Compound & Symmetry & System & Method & Remark & Result \\
\hline
an extra Mo atom in amorphous Ta75Si25 & - & relaxed from the largest voids, mean over sites & PBEsol on r²SCAN geometries & not checked against measurements; a learned potential made the glass & solution energy (against bulk Mo) 1.11 eV \\
amorphous In-Ga-O with In:Ga = 3:1 & - & O atom (bonded to 3 In; 3.06 Å from the defect) at interstitial H (charge -1; as H on metal; nearest metals In at 1.8 Å, In at 1.9 Å, Ga at 2.8 Å, Ga at 3.0 Å and Ga at 3.7 Å) & HSE06 on r²SCAN geometries & such values missed their lab check; a learned potential made the glass; usually not the lowest form at this charge & quadrupole coupling C_Q of ¹⁷O 5.50 MHz \\
gaseous Zn(acac)2⁻ & - & doublet, anion of: bis(acetylacetonato)zinc & ωB97X-D3(BJ) & - & Hirshfeld charge on the Zn atom 0.55 e; least positive Hirshfeld charge on one acetylacetonato ligand -1.11 e; most positive Hirshfeld charge on one acetylacetonato ligand -0.44 e; Hirshfeld spin population on the Zn atom 0.01; lowest Hirshfeld spin population on one acetylacetonato ligand 0.00; highest Hirshfeld spin population on one acetylacetonato ligand 0.98 \\
Ni2Al3 & P-3m1 & O trapped at a vacancy of Al, the lowest of the inequivalent Al sites, O next to 3 Al, one Ni atom moved from its own site to a site of Al, including the vacancy's formation, O taken from O2 gas, removed Al referred to the pure element & PBEsol on rescaled r²SCAN geometries & not checked against measurements & solution energy (without zero-point energy) -0.21 eV; solution energy (with zero-point energy from r2SCAN) -0.18 eV \\
amorphous In-Zn-O with In:Zn = 1:2 & - & O atom (bonded to 1 In and 3 Zn; 2.60 Å from the defect) at interstitial H (charge -1; as H on metal; nearest metals Zn at 1.7 Å, Zn at 1.8 Å, In at 2.1 Å, Zn at 3.1 Å and Zn at 3.7 Å) & HSE06 on r²SCAN geometries & such values missed their lab check; a learned potential made the glass; usually not the lowest form at this charge & quadrupole coupling C_Q of ¹⁷O -2.78 MHz \\
half-monolayer (2×1) phase of O in triply coordinated sites on Mo(110) & - & C atom (bonded to 2 C, and to 3 Mo of the surface; one of 2 alike) of intact adsorbed 3-hexyne, coverage 0.89 per nm² & RPBE ΔSCF on r²SCAN+rVV10 geometries & its lab check passed, but had no case like this; a bond of the surface opens & core-level C 1s binding energy (from the Fermi level, calibrated to one measured line) 283.66 eV \\
aqueous oxidation of the Si-Si bond of Si(AsH2)(SiH3)(OH)-SiH3 (a cluster model of silicon with arsenic) by peracetic acid & - & 3 further explicit waters, etchant at 1 mol/L, multistep oxidation & r²SCAN-D4/SMD//B3LYP-D4 & this method missed its lab check & Gibbs energy of the reactant complex relative to the separated reactants (25 °C) 14.9 kJ/mol; Gibbs energy of the first transition state relative to the separated reactants (Si-O forms and H transfer, 25 °C) 65.5 kJ/mol; Gibbs energy of the intermediate relative to the separated reactants (adduct, 25 °C) 52.5 kJ/mol; Gibbs energy of the second transition state relative to the separated reactants (Si-O forms, Si-Si breaks and O-O breaks, 25 °C) 44.7 kJ/mol; Gibbs energy of the product complex relative to the separated reactants (25 °C) -493.8 kJ/mol \\
low-density amorphous InGaZnO4 (4.75 g/cm³) & - & O atom (bonded to 2 In and 1 Ga at 1.88 to 2.20 Å), defect-free, quenched sample 2 & HSE06 on r²SCAN geometries & such values missed their lab check; a learned potential made the glass & quadrupole coupling C_Q of ¹⁷O 5.35 MHz \\
theta-Al2O3 & - & N–vacancy defect pair (N_O–V_Al), charge +3, at a 3-fold site of O, Cs symmetry, local vibrational mode: the highest of 2 & DFT-r2SCAN & its lab check passed, but had no case like this & isotope shift of the harmonic wavenumber (¹⁵N in place of ¹⁴N at the defect's N) -26.9 cm-1 \\
amorphous Si3N4 with 4.3 NH2 and 4.3 NH per nm² & - & reaction [C5H9O2]* + Hf(NMe2)4 → NMe2* + [C5H9O2]Hf(NMe2)3 (Hf(NMe2)4 = tetrakis(dimethylamido)hafnium) at a full inhibitor layer of pivalic acid (bound by tBuCOOH + NH2* → C5H9O2* + NH3; 3.4 per nm²), less one molecule per cell,, 1.16 nm² cell & rev-vdW-DF2//r²SCAN+rVV10 & not checked against measurements; from a constrained structure, not a true saddle; its edge-sharing tetrahedra may be unusually reactive; one patch of a glass that a learned potential made; the slab has a lower form & transition-state energy (relative to the separated reactants) 3.10 eV; activation barrier (from the adsorbed state) 3.82 eV \\
zinc-blende AlP & F-43m & interstitial Cu, charge +1, no free-carrier scattering, 1e20 defects/cm³ & HSE06 (partly with r²SCAN force constants) + T-matrix and Boltzmann transport & the same calculation in r2SCAN missed its lab check on dopants that give free carriers; the defect's scattering is probably a little low & lattice thermal conductivity at 200 K 65.4 W/(m K); lattice thermal conductivity at 400 K 37.0 W/(m K); lattice thermal conductivity at 600 K 26.4 W/(m K) \\
InP & - & Bi substitutional on P (Bi_P), neutral, 1e20 defects/cm³ & PBEsol (partly with r²SCAN force constants) + T-matrix and Boltzmann transport & the same calculation in r2SCAN missed its lab check & mean phonon-defect scattering rate from the force-constant change alone (0.5 THz) 0.020 ns⁻¹; mean phonon-defect scattering rate from the force-constant change alone (1 THz) 0.73 ns⁻¹; mean phonon-defect scattering rate from the force-constant change alone (1.5 THz) 61 ns⁻¹; mean phonon-defect scattering rate from the force-constant change alone (2 THz) 40 ns⁻¹; mean phonon-defect scattering rate from the force-constant change alone (3 THz) 1.3 ns⁻¹ \\
extra H atom at an interstitial site near the amorphous Al2O3/amorphous InGaZn4O7 interface & - & 2.2 Å into the amorphous InGaZn4O7 from interface 1, bonded to 1 O at charge +1, bonded to 2 Ga at charge -1 & TASK & one site in one model; shallow levels aren't counted & stable charge across the gap of amorphous InGaZn4O7 1 e \\
N-for-O substitution in amorphous Ga-Zn oxide with 5 Ga to every 1 Zn & - & at an O site originally bonded to Ga at 1.83 Å, Ga at 1.84 Å, Ga at 1.92 Å & DFT-r2SCAN & a learned potential made the glass; not checked against measurements, and a related check on crystals missed; one site in one model & reaction energy of filling the O vacancy (negative if favourable) (from ½N2, charge 0 when empty and -1 when filled, Fermi level at the conduction band minimum) -0.61 eV; reaction energy of filling the O vacancy (negative if favourable) (from ½N2, charge +2 when empty and -1 when filled, Fermi level at the conduction band minimum) -2.60 eV \\
gas-phase dissociative electron attachment e⁻ + NEtMe → NEt⁻ + CH3 & - & parent molecule: ethylmethylaminyl radical & r²SCAN-D4//ωB97X-D3(BJ) & not checked against measurements & thermochemical threshold energy at 0 K 2.64 eV \\
wurtzite Al0.86Sc0.14N(0001) sandwiched between short-circuited Ru(0001) electrodes & - & 8 cation planes thick, ordered alloy with zigzag chains of the rarer cation, hcp Ru strained to fit the film, abrupt single-domain model & PBEsol on r²SCAN+rVV10 geometries & the same calculation in HSE06 missed its lab check & electron barrier (interface that the polarization points away from) 1.60 eV; electron barrier (interface that the polarization points toward) 1.92 eV; hole barrier (interface that the polarization points away from) 1.78 eV; hole barrier (interface that the polarization points toward) 1.47 eV \\